r²SCAN run on PbFCl-type BaHCl finished: max. principal κ_L (300 K, BTE, r2SCAN) = 4.12 W/mK